Simulation summary

Within DD-PBE0 on r2SCAN+rVV10 geometries, perovskite-type SrTiO3 with 1 W on the Ti sublattice and 1 vacancy on the Sr sublattice per 4 formula units (lowest arrangement found, stress-free, space group P1) (remark: not checked against measurements) is found to have a theoretical band gap of 2.65 eV.
Substitutional phosphorus on the oxygen site in InGaZnO4 (IGZO) [P2/m, no. 10] (with its cations ordered, on the O site with 2 Ga + 2 Zn neighbours at a mean 2.03 Å, net spin 1 μB at charge 0 and 0 μB at charge -1, in a metastable form at charge -1) was studied in hybrid DFT (HSE06) (remark: one charge is never the lowest (negative U)), where its transition level above valence band (0/-1) equals 2.53 eV and its transition level below conduction band (0/-1) equals 0.49 eV.
Within scalar-relativistic MP2, an isolated neutral Al–As atom pair (lowest electronic state found, relative to the separate atoms) (remark: not checked against measurements) is found to have an interaction energy (0.5 Å apart) of 863.0 eV, an interaction energy (0.6 Å apart) of 500.5 eV, an interaction energy (0.7 Å apart) of 287.9 eV, an interaction energy (0.8 Å apart) of 170.5 eV, an interaction energy (0.9 Å apart) of 105.7 eV and an interaction energy (1 Å apart) of 68.33 eV.
Within ωB97M-V//PBE0-D3(BJ), the gas-phase reaction Zn(iPr-amd)(C2H5) → Zn(CH3CH(CH3)NC(CH3)NH)(C2H5) + CH3CHCH2 (iPr-amd: N,N'-diisopropylacetamidinate) (remark: not checked against measurements) is found to have a reaction enthalpy at 298 K of 74.3 kJ/mol.
The reaction AlHMe2 → C2H6Al* + H* (by C-H scission, with the H going to the surface's N; AlHMe2 = hydridodimethylaluminium) on bare TiN(100) (1.16 nm² cell, gas at 10 Pa) was studied in transition-state theory on r2SCAN+rVV10 (remark: this method missed its lab check on sticking probabilities; the product can fall back, so it assumes a further step that takes 1 s; with estimated vibrations), where its log10 of the net rate per site in s⁻¹, ignoring competing reactions (150 °C) equals -16.4, its log10 of the net rate per site in s⁻¹, ignoring competing reactions (250 °C) equals -13.4, its log10 of the net rate per site in s⁻¹, ignoring competing reactions (350 °C) equals -11.4 and its log10 of the net rate per site in s⁻¹, ignoring competing reactions (450 °C) equals -9.9.
Within DFT (r2SCAN), a zirconium interstitial in ZrSi (zirconium monosilicide) [Cmcm, no. 63] (remark: not checked against measurements; its lowest form is Zr on Si's site plus Si interstitial; a lower path may exist) is found to have a migration volume (along c) of -3.1 Å³, a Vineyard attempt frequency (along c) of 17 THz and a magnitude of the saddle's imaginary frequency (along c) of 3.1 THz.
Within DFT (r2SCAN), Zr5Rh2In4 [Pbam, no. 55] (r2SCAN structure, axes c < a < b) is found to have a ballistic conductance per area (across the (001) plane) of 0.365 ×10¹⁵ S/m², a ballistic conductance per area (across the (100) plane) of 0.117 ×10¹⁵ S/m², a ballistic conductance per area (across the (010) plane) of 0.0804 ×10¹⁵ S/m², a ballistic conductance per area (across the (110) plane) of 0.112 ×10¹⁵ S/m², a ballistic conductance per area (across the (101) plane) of 0.336 ×10¹⁵ S/m² and a ballistic conductance per area (across the (011) plane) of 0.359 ×10¹⁵ S/m².
An O atom (of a hydroxyl; neighbours In at 2.27 Å (which has 6 O), In at 2.32 Å (6 O), In at 2.44 Å (5 O); H at 1.004 Å; 1.0 Å from the defect) at interstitial H (charge -1; as a hydroxyl; nearest metals Ga at 2.5 Å, In at 2.5 Å, In at 2.6 Å, In at 2.7 Å and Zn at 2.8 Å) in amorphous In-Ga-Zn oxide (In:Ga:Zn = 1:1:4) was studied in r2SCAN ΔSCF (remark: a learned potential made the glass; it may ionize in a larger cell; metals trap two of the electrons, and in HSE06 such forms are almost never as stable as charge +1; includes a lasting rearrangement of the glass; without the cell's charged background, about 0.2 eV higher per unit of positive charge), where its core-level O 1s binding-energy shift (relative to its element's mean in the defect-free film) equals 0.50 eV.
Within DFT (r2SCAN), an unsupported (100) film with a thickness of 1.24 nm, made of CoSi2 (cobalt disilicide) [Fm-3m, no. 225] (9 atomic layers, both faces Si-terminated, 300 K, current along [011]) (remark: not checked against measurements) is found to have a ballistic conductance per width of 13.3 G₀/nm, a ballistic conductance per cross-sectional area of 0.833 ×10¹⁵ S/m², a ratio to the bulk's ballistic conductance per area of 1.04 and a ratio to the bulk's conductivity (at the same constant relaxation time) of 0.962.
Within r2SCAN+rVV10, HfCl4 adsorbed on AlN(0001) surface terminated by NH2 on three quarters of the top Al and by NH3 on the remaining quarter (1.00 nm² cell) (remark: the polar slab has an unscreened field) is found to have a shortest distance from the molecule's Hf to the surface's N of 2.24 Å, a shortest distance from the molecule's Cl to the surface's H of 2.11 Å, an elongation of the molecule's most stretched Hf-Cl bond on adsorption of 10 % and a net Bader charge of the adsorbed molecule of -0.23 e.
MoO2Cl2 adsorbed on a full inhibitor layer of ethanol (bound by EtOH → C2H5O* + ½ H2; 5.9 per nm²) on bare Mo(110) slab (1.54 nm² cell) was studied in transition-state theory on optB88-vdW//r2SCAN+rVV10 (remark: not checked against measurements; it binds more strongly between the inhibitors; the adsorbed precursor is ionized, so this holds only at about one per cell; with estimated vibrations), where its Arrhenius activation energy of molecular desorption (400 °C) equals 1.09 eV, its log10 of the rate constant of molecular desorption in s⁻¹ (250 °C) equals 5.9, its log10 of the rate constant of molecular desorption in s⁻¹ (400 °C) equals 8.3 and its log10 of the rate constant of molecular desorption in s⁻¹ (550 °C) equals 9.7.
the aqueous cleavage of the Si-C bond of Si(CH3)3-CH3 (a cluster model of a low-k organosilicate) by acid hydrolysis with H3O⁺ (3 further explicit waters, etchant at 1 mol/L, dissociative path) was studied in r2SCAN-D4/SMD//B3LYP-D4 (remark: this method missed its lab check; probably too high, as the hydronium must stay beside the bond), where its Gibbs energy barrier at 25 °C (largest rise from the reactants or any minimum reached first) equals 144.3 kJ/mol and its log10 of the Eyring rate per bond in s⁻¹ (25 °C, 1 mol/L of etchant) equals -12.5.
A surface O atom (bonded to H and Si, and to Hf of the adsorbate; level with the adsorbate-free surface's top heavy atom) beside the adsorbed product of the step O-H* + HfCp(NMe2)3 → O-Hf(NMe2)3* + CpH on (101)-oriented α-cristobalite SiO2 with a single-silanol surface concentration of 4.9 × 10¹⁴ cm⁻² (coverage 0.61 per nm²) was studied in r2SCAN ΔSCF on r2SCAN+rVV10 geometries (remark: its lab check passed, but had no case like this; the product may have lower forms), where its core-level O 1s binding energy (from the vacuum level of the adsorbate-free surface, calibrated to one measured line) equals 538.97 eV, its core-level O 1s binding-energy shift (relative to the substrate's own line) equals 0.99 eV, its initial-state part of the O 1s shift (relative to the substrate's own line) equals 0.86 eV and its final-state (screening) part of the O 1s shift (relative to the substrate's own line) equals 0.13 eV.
the gas-phase dissociative electron attachment e⁻ + TiF4 → TiF3 + F⁻ was studied in PBE0-D3(BJ)//ωB97X-D3(BJ) (remark: not checked against measurements), where its thermochemical threshold energy at 0 K equals 2.37 eV.
A Ga atom (neighbours O at 1.86, 1.88, 1.88 and 1.94 Å; nearest metal Ga at 3.04 Å; 3.99 Å from the defect) at an O vacancy holding one H (charge 0; as H on metal; the missing O was bonded to 1 Ga and 3 Zn; nearest metals Zn at 1.4 Å, Ga at 1.8 Å, Ga at 3.2 Å, Zn at 3.4 Å and Ga at 3.6 Å) in a-In–Ga–Zn–O with cation ratio In:Ga:Zn = 1:3:2 was studied in LAK on r2SCAN geometries (remark: not checked against measurements; a learned potential made the glass; the isotropic part lacks core polarization; this form is never the stable one in HSE06), where its isotropic ⁶⁹Ga hyperfine coupling equals 45.6 MHz, its principal ⁶⁹Ga hyperfine value (smallest in size) equals 43.5 MHz, its principal ⁶⁹Ga hyperfine value (middle in size) equals 43.9 MHz and its principal ⁶⁹Ga hyperfine value (largest in size) equals 49.2 MHz.
La on the Hf sublattice paired with a missing O atom at the 180° ferroelectric domain wall on (100) in polar orthorhombic (Pca2₁) Hf0.5Zr0.5O2 (with the tetragonal pattern reversed and the polar layers in register, cations ordered in planes that alternate along c, charge +1, defect at (0, 0, 0) and (0.25, -0.25, -0.25) of the non-polar parent's cell, 3-fold O site, one defect per 51 Å² of wall, wall moving with oxygen crossing the cation plane) was studied in PBEsol on r2SCAN+rVV10 geometries (remark: not checked against measurements), where its barrier for the same area of wall without the defect equals 0.116 eV.
the decomposition of adsorbed Ir(cyclo[C(CHCH3)CHCHCHCH])(1,5-cyclooctadiene) to adsorbed Ir(1,5-cyclooctadiene) and adsorbed cyclo[C(CHCH3)CHCHCHCH] on the (211) surface of iridium (cod: 1,5-cyclooctadiene) was studied in RPBE//rev-vdW-DF2 (remark: the barrier may be far too high, as the path may not begin at the reactant's lowest pose), where its activation barrier from the adsorbed reactant equals 0.77 eV.
The reaction SiMe3(NMe2) → SiMe3* + NMe2* (dissociative adsorption) on adsorbate-free β-Ga2O3(010) (1.37 nm² cell) was studied in r2SCAN+rVV10 (remark: this method missed its lab check on barriers), where its activation barrier (from the adsorbed state) equals 0.67 eV, its transition-state energy (relative to the separated reactants) equals -1.41 eV and its reverse barrier equals 2.08 eV.
The reaction N-H* + Ru(PhEt)(Et-chd) → N-Ru(Et-chd)(PhEt·H)* (Ru(PhEt)(Et-chd) = (1-ethyl-1,4-cyclohexadiene)(ethylbenzene)ruthenium) on a-Si3N4 with 4.3 NH2/nm² and 4.3 NH/nm² (1.16 nm² cell) was studied in r2SCAN+rVV10 (remark: not checked against measurements; its edge-sharing tetrahedra may be unusually reactive; one patch of a glass that a learned potential made; the reference surface relaxed to a lower form; the slab has a lower form), where its reaction energy (from the separated reactants to the adsorbed products) equals 0.20 eV.
Within transition-state theory on r2SCAN+rVV10, the reaction [C5H14NSi]* + Ta(NMe2)5 → NMe2* + [C5H14NSi]Ta(NMe2)4* (Ta(NMe2)5 = pentakis(dimethylamido)tantalum) at a full inhibitor layer of (dimethylamino)trimethylsilane (bound by SiMe3(NMe2) → SiC5H14N* + ½ H2; 1.9 per nm²), less one molecule per cell, on bare Ru(0001) slab (1.57 nm² cell, gas at 10 Pa) (remark: not checked against measurements; from a constrained structure, not a true saddle; the final products' energy is unknown; with estimated vibrations) is found to have a log10 of the net rate per site in s⁻¹, ignoring competing reactions (150 °C) of -30.2, a log10 of the net rate per site in s⁻¹, ignoring competing reactions (250 °C) of -25.2 and a log10 of the net rate per site in s⁻¹, ignoring competing reactions (350 °C) of -22.2.
Within HSE06 on r2SCAN geometries, a Ga atom (bonded to 4 O at 1.85 to 1.91 Å) in a-In-Ga-O (cation ratio In:Ga = 1:5) (defect-free, quenched sample 1) (remark: such values missed their lab check; a learned potential made the glass) is found to have a quadrupole coupling C_Q of ⁷¹Ga of -22.2 MHz.
the aqueous etch step in which water breaks the Ge-H bond of SiGe (modeled as the cluster GeH(SiH3)F-H) (3 further explicit waters, in pure water, associative path) was studied in ωB97M-V/C-PCM//B3LYP-D4 (remark: this method missed its lab check; ωB97M-V's barriers for Ge and SiGe are far above those from measured etch rates), where its Gibbs energy barrier at 25 °C (largest rise from the reactants or any minimum reached first) equals 142.4 kJ/mol and its log10 of the Eyring rate per bond in s⁻¹ (25 °C, in pure water) equals -12.2.
Within r2SCAN ΔSCF on r2SCAN+rVV10 geometries, a surface O atom (bonded to 2 H and Al; 0.1 Å below the adsorbate-free surface's top heavy atom) beside intact adsorbed MoF6 on a-Al2O3 functionalized with OH at 7.2 groups/nm² (coverage 0.90 per nm²) (remark: its lab check passed, but had no case like this; one small patch, and a learned potential made the glass; the surface is metastable, as it has a lower form; includes a rearrangement of the slab; at best metastable, as a reacted form is lower; a bond of the surface opens) is found to have a core-level O 1s binding energy (from the vacuum level of the adsorbate-free surface, calibrated to one measured line) of 540.59 eV, a core-level O 1s binding-energy shift (relative to the substrate's own line) of 4.55 eV, an initial-state part of the O 1s shift (relative to the substrate's own line) of 2.76 eV and a final-state (screening) part of the O 1s shift (relative to the substrate's own line) of 1.79 eV.
Within DD-RSH-CAM, interstitial Fe in wurtzite CdS [P63mc] (remark: a lower state may be missing; a further charge may be stable; this method missed its lab check) is found to have a lowest stable charge of 0.00 e.
Within rev-vdW-DF2, SiClF2* -> SiClF* + F* on IrSi(011) with Si termination, in the b < a < c setting is found to have a F-Si distance in the transition state (breaking bond) of 1.93 Å, a magnitude of the transition state's imaginary frequency (rigid slab) of 52 cm-1, a net Bader charge on the adsorbate in the transition state of -0.12 e and a zero-point correction to the forward barrier of -0.02 eV.
A surface O atom (bonded to 2 H and Hf; donating 2 H bonds to O; 1.2 Å below the adsorbate-free surface's top heavy atom) beside reacted CF3COOH (split into C2F3O2 (on Hf) and H (on O)) on amorphous HfO2 with 6.7 OH per nm² (coverage 0.84 per nm²) was studied in r2SCAN ΔSCF on r2SCAN+rVV10 geometries (remark: its lab check passed, but had no case like this; one small patch, and a learned potential made the glass; other products may be lower), where its core-level O 1s binding energy (from the vacuum level of the adsorbate-free surface, calibrated to one measured line) equals 538.30 eV, its core-level O 1s binding-energy shift (relative to the substrate's own line) equals 3.95 eV, its initial-state part of the O 1s shift (relative to the substrate's own line) equals 2.26 eV and its final-state (screening) part of the O 1s shift (relative to the substrate's own line) equals 1.69 eV.
Within DFT (LDA), polar orthorhombic (Pca21) ZrO2 with Y on 9.38% of the cation sites and V on 9.38% of the cation sites (stress-free, one quasi-random Zr26Y3V3O64 cell) (remark: not checked against measurements) is found to have a lattice constant a of 5.244 Å, a lattice constant b of 5.007 Å and a lattice constant c of 5.053 Å.
the gas-phase dissociation SiMe3(NHtBu) → SiMe3 + NHtBu was studied in PBE0-D3(BJ)//ωB97X-D3(BJ) (remark: not checked against measurements), where its bond dissociation energy at 0 K equals 4.14 eV.
The reaction PH2C(CH3)3(g) → PHC(CH3)3* + H* (dissociative adsorption; PHC(CH3)3 goes to the In atom and H to the P atom) at two top atoms that surface each other across a trough (bare In and bare P) on clean InP(110) surface (1.47 nm² cell) was studied in HSE06-D3(BJ)//r2SCAN+rVV10 (remark: its k-points omit Γ, so the gap may be too wide), where its theoretical gap of the thin slab with its surface states (before the step) equals 2.37 eV, its highest occupied level of the slab (before the step, relative to vacuum) equals -5.83 eV, its lowest unoccupied level of the slab (before the step, relative to vacuum) equals -3.46 eV, its theoretical gap of the thin slab with its surface states (at the transition state) equals 2.27 eV and its theoretical gap of the thin slab with its surface states (with the products adsorbed) equals 2.19 eV.
Within transition-state theory on rev-vdW-DF2//r2SCAN+rVV10, the reaction SiCl4(g) → SiCl3* + Cl* (dissociative adsorption) at two neighbouring atoms of a step's edge (bare C and bare C) on otherwise H-passivated 4H-SiC(0001) surface with bilayer-high steps (2.62 nm² cell) (remark: r2SCAN+rVV10 missed its lab check on barriers; a spin crossing wasn't calculated) is found to have a log10 of the rate of crossing the barrier in s⁻¹ (from the gas at 1 Torr, per free site, 1100 °C) of -2.6, a log10 of the rate of crossing the barrier in s⁻¹ (from the gas at 1 Torr, per free site, 1350 °C) of -1.9 and a log10 of the rate of crossing the barrier in s⁻¹ (from the gas at 1 Torr, per free site, 1600 °C) of -1.4.
Within r2SCAN-D4//ωB97X-D3(BJ), the gas-phase dissociative electron attachment e⁻ + Ti(OMe)4 → Ti(OMe)3⁻ + OCH3 (remark: not checked against measurements) is found to have a thermochemical threshold energy at 0 K of 4.09 eV.
Within r2SCAN+rVV10//rev-vdW-DF2, Sc(CH3C(O)CHC(CH2)O)(acac) adsorbed on Al/Sc-terminated Al3Sc(111) (acac: acetylacetonate) (remark: the same calculation in rev-vdW-DF2 missed its lab check) is found to have a formation energy (against Sc(s), CH4(g), H2O(g) and H2(g)) of 5.69 eV.